Simulation summary

Q: What does DFT (PBEsol) give for the point defect Sc_{Li} in Li [P-3m1] (substituted fraction x = 1/72)?
A: The substitutional energy is 1.07 eV.

Task: estimate the PET-MAD-S 1.6 (machine-learned potential) result for Zn substituting for Ga in GaAl2N3 [P63mc] (1 in 8).
Answer: substitutional energy 2.17 eV

Q: What does SevenNet-0 (machine-learned potential) give for the point defect N_{O} in ZnMgO2 [R-3m] (substituted fraction x = 1/14)?
A: The substitutional energy is 4.13 eV.

Task: estimate the DFT (PBEsol) result for the point defect La_{Y} in rock-salt YP (substituted fraction x = 1/16).
Answer: substitutional energy 0.47 eV

Task: estimate the SevenNet-0 (machine-learned potential) result for the point defect Zn_{Al} (4-fold site) in Al3AuLa [I4mm] (substituted fraction x = 1/15).
Answer: substitutional energy 0.28 eV

Q: What does r2SCAN meta-GGA give for the point defect Mn_{Si} in Ge5Si [P21] (substituted fraction x = 1/4) (remark: doubtful: it includes the strain energy of another functional's geometry)?
A: The substitutional energy is 1.34 eV.

Task: estimate the PET-OMat-S (machine-learned potential) result for the point defect B_{Si} in GeSiS4 [I-4] (substituted fraction x = 1/5).
Answer: substitutional energy 1.50 eV

Task: estimate the DFT (PBE) result for the point defect C_{N} (site 2 of 6) in Al5GaN6 [Cm] (substituted fraction x = 1/18).
Answer: substitutional energy 4.35 eV